Computed values

crystal & system & method & remark & lg of the substrate-to-substrate uptake rate ratio, Pt(111) divided by HfO$_2$, T = 150 °C & lg of the substrate-to-substrate uptake rate ratio, Pt(111) divided by HfO$_2$, T = 250 °C & lg of the substrate-to-substrate uptake rate ratio, Pt(111) divided by HfO$_2$, T = 350 °C \\
\hline
bare Pt(111) as against amorphous HfO$_2$ with 6.7 × 10¹⁴ OH/cm² & initial uptake of tetrakis(tert-butoxo)hafnium with no inhibitor, gas-phase precursor at a pressure of 10 Pa & transition-state theory on optB88-vdW//r²SCAN+rVV10 (no better than guessing on published processes) & r2SCAN+rVV10 missed its lab check on sticking probabilities; first steps on ideal surfaces, not a film's selectivity; one patch of a glass that a learned potential made; this approach missed its lab check on selectivity; uptake on Pt(111) may be too high & 0.0 & 0.0 & 0.0 \\